Calculations on interstitial O near the interface of SiO2 on 4H-SiC(11-20) (0.8 Å into the amorphous SiO2 from interface 1, bonded to 2 Si at charge +1, bonded to 2 Si at charge -2) with r2SCAN (remark: one site in one model; its rebonding leaves an atom further out short of a bond; the defect moves or rebonds away from this site; not converged with the cell's size; its depth differs with its charge; the same calculation in HSE06 missed its lab check) yield a spacing of the (q/q−1) and (q+1/q) charge transition levels, U_eff = ε(q/q−1) − ε(q+1/q), at q = -1 of 1.29 eV. With r2SCAN, we obtain for an interstitial O2 molecule in a-InGaZnO of composition In:Ga:Zn = 1:1:2 (next to a void, where at charge 0 it settles as molecular O2 in the triplet state, both O atoms lacking bonds to metal cations) (remark: a learned potential made the glass; not checked against measurements, and a related check on crystals missed; one site in one model; includes a lasting rearrangement of the glass) an effective two-electron correlation energy (U_eff) of 0.28 eV. Calculations on O interstitial in an amorphous In-Zn mixed oxide (In:Zn = 2:1 by moles of metal) (at a site where it rests at charge 0 as a peroxide ion, with O bonded to In at 2.16 Å, In at 2.36 Å, In at 2.43 Å, In at 2.57 Å, and O bonded to In at 2.20 Å, In at 2.31 Å) with HISS (remark: a learned potential made the glass; not checked against measurements, and a related check on crystals missed; a single hole may be bound too weakly; one site in one model; includes a lasting rearrangement of the glass; a lower form of another sort isn't counted) yield an effective two-electron correlation energy (U_eff) of -1.02 eV. Calculations on V_Ge near the interface of HfO2 over SiO2 on Si0.75Ge0.25(001) biaxially strained to Si (3.1 Å into the Si0.75Ge0.25 from interface 4, the lower (001) face of Si0.75Ge0.25 against SiO2, site bonded to 2 Ge + 2 Si) with r2SCAN (remark: one site in one model; not converged with the cell's size; the same calculation in HSE06 missed its lab check) yield a spacing of the (q/q−1) and (q+1/q) charge transition levels, U_eff = ε(q/q−1) − ε(q+1/q), at q = 0 of 0.29 eV and a spacing of the (q/q−1) and (q+1/q) charge transition levels, U_eff = ε(q/q−1) − ε(q+1/q), at q = -1 of 0.26 eV. Calculations on a Ge vacancy near the interface of SiO2 on Ge(001) (4.9 Å into the Ge from interface 1, at a site bonded to 4 Ge) with HSE06 (remark: one site in one model; not converged with the cell's size; this method missed its lab check) yield a spacing of the (q/q−1) and (q+1/q) charge transition levels, U_eff = ε(q/q−1) − ε(q+1/q), at q = 0 of 0.39 eV, a spacing of the (q/q−1) and (q+1/q) charge transition levels, U_eff = ε(q/q−1) − ε(q+1/q), at q = -1 of 0.23 eV and a spacing of the (q/q−1) and (q+1/q) charge transition levels, U_eff = ε(q/q−1) − ε(q+1/q), at q = -2 of 0.42 eV. Calculations on a Si monovacancy near the interface between SiO2 and Si(111) (Si side of interface 2, 0.7 Å in, 1×O + 3×Si bonding) with HISS (remark: one site in one model; not converged with the cell's size; the same calculation in HSE06 missed its lab check) yield a spacing of the (q/q−1) and (q+1/q) charge transition levels, U_eff = ε(q/q−1) − ε(q+1/q), at q = 0 of 0.94 eV and a spacing of the (q/q−1) and (q+1/q) charge transition levels, U_eff = ε(q/q−1) − ε(q+1/q), at q = -1 of 0.70 eV. With HISS, we obtain for interstitial O near the interface of monoclinic HfO2(001) on amorphous SiO2 (5.1 Å into the monoclinic HfO2 from interface 2, bonded to 3 Hf + 1 O at charge +2, bonded to 3 Hf at charge -2) (remark: one site in one model; the defect moves or rebonds away from this site; the same calculation in HSE06 missed its lab check) a spacing of the (q/q−1) and (q+1/q) charge transition levels, U_eff = ε(q/q−1) − ε(q+1/q), at q = 0 of 1.57 eV and a spacing of the (q/q−1) and (q+1/q) charge transition levels, U_eff = ε(q/q−1) − ε(q+1/q), at q = -1 of -0.67 eV. Calculations on a Ga vacancy near the Al2O3/Ga-terminated GaAs(001) interface (interface 1 (Al2O3 on the upper cation-terminated (001) face of GaAs), 0.1 Å into GaAs, bonded to 2 As + 3 O) with r2SCAN (remark: one site in one model; includes a wider rearrangement of the stack; the defect moves or rebonds away from this site; not converged with the cell's size; the same calculation in HSE06 missed its lab check) yield a spacing of the (q/q−1) and (q+1/q) charge transition levels, U_eff = ε(q/q−1) − ε(q+1/q), at q = 0 of -0.41 eV. With r2SCAN, we obtain for a Ga vacancy near the interface of HfO2 on GaAs(110) (1.1 Å into the GaAs from interface 2, the lower (110) face of GaAs against HfO2, at a site bonded to 3 As + 1 O) (remark: one site in one model; the defect moves or rebonds away from this site; the same calculation in HSE06 missed its lab check) a spacing of the (q/q−1) and (q+1/q) charge transition levels, U_eff = ε(q/q−1) − ε(q+1/q), at q = 0 of 0.27 eV. Calculations on interstitial O near the interface of SiO2 on Si0.5Ge0.5(001) strained to Si (3.7 Å into the amorphous SiO2 from interface 2, bonded to 1 O + 1 Si at charge 0, bonded to 2 Si at charge -2) with HISS (remark: one site in one model; not converged with the cell's size; its depth differs with its charge; the same calculation in HSE06 missed its lab check) yield a spacing of the (q/q−1) and (q+1/q) charge transition levels, U_eff = ε(q/q−1) − ε(q+1/q), at q = -1 of 0.13 eV. With HISS, we obtain for the Al_Si defect near the interface of SiO2 with the polar faces of Al0.25Ga0.75N (d = 1.7 Å into a-SiO2 from the metal-polar (0001) Al0.25Ga0.75N interface (#1), 4 O nearest neighbours) (remark: one site in one model; involves a charge at which the stack's own anions bond to each other; the same calculation in HSE06 missed its lab check) a spacing of the (q/q−1) and (q+1/q) charge transition levels, U_eff = ε(q/q−1) − ε(q+1/q), at q = 0 of 0.20 eV. With r2SCAN, we obtain for an As vacancy near the interface of pseudomorphic In0.5Ga0.5P on GaAs(001) (2.1 Å into the GaAs from interface 1, at a site bonded to 4 Ga) (remark: one site in one model; the same calculation in HSE06 missed its lab check) a spacing of the (q/q−1) and (q+1/q) charge transition levels, U_eff = ε(q/q−1) − ε(q+1/q), at q = +2 of -0.24 eV, a spacing of the (q/q−1) and (q+1/q) charge transition levels, U_eff = ε(q/q−1) − ε(q+1/q), at q = +1 of 0.92 eV and a spacing of the (q/q−1) and (q+1/q) charge transition levels, U_eff = ε(q/q−1) − ε(q+1/q), at q = 0 of -0.01 eV. Calculations on an oxygen vacancy (V_O) in the vicinity of the β-Ga2O3(010)/amorphous SiO2 interface (5.8 Å deep in the a-SiO2 layer measured from interface 1, bonded to 2 Si) with TASK (remark: one site in one model; includes a wider rearrangement of the stack; not converged with the cell's size; the same calculation in HSE06 missed its lab check) yield a spacing of the (q/q−1) and (q+1/q) charge transition levels, U_eff = ε(q/q−1) − ε(q+1/q), at q = +1 of -1.04 eV. With HSE06, we obtain for a silicon vacancy close to the interface between an Al2O3 overlayer and 4H-SiC(0001) (interface 1 between Al2O3 and the Si face, (0001), of 4H-SiC, site 0.8 Å into the 4H-SiC, bonded to 3 C and 1 O) (remark: one site in one model; the defect moves or rebonds away from this site; includes a wider rearrangement of the stack; a broken-symmetry spin state; this method missed its lab check) a spacing of the (q/q−1) and (q+1/q) charge transition levels, U_eff = ε(q/q−1) − ε(q+1/q), at q = 0 of -0.74 eV and a spacing of the (q/q−1) and (q+1/q) charge transition levels, U_eff = ε(q/q−1) − ε(q+1/q), at q = -1 of 0.23 eV. Calculations on interstitial H near the interfaces of ZrO2 on an interfacial SiO2 layer on Si(001) (0.7 Å into the amorphous SiO2 from interface 1, the upper (001) face of Si against SiO2, bonded to 2 Si at charge +1, bonded to 1 Zr at charge -1) with TASK (remark: one site in one model; its rebonding leaves an atom further out short of a bond; its depth differs with its charge; the same calculation in HSE06 missed its lab check) yield a spacing of the (q/q−1) and (q+1/q) charge transition levels, U_eff = ε(q/q−1) − ε(q+1/q), at q = 0 of -2.16 eV. Calculations on V_O near the Al2O3/Al0.25Ga0.75N(0001) interface (interface 1, Al0.25Ga0.75N (0001) (Ga face)/amorphous Al2O3, d = 3.1 Å into the Al2O3, site bonded to 3 Al atoms) with HSE06 (remark: one site in one model; not converged with the cell's size; a lower structure may be missing; this method missed its lab check) yield a spacing of the (q/q−1) and (q+1/q) charge transition levels, U_eff = ε(q/q−1) − ε(q+1/q), at q = +1 of -0.75 eV.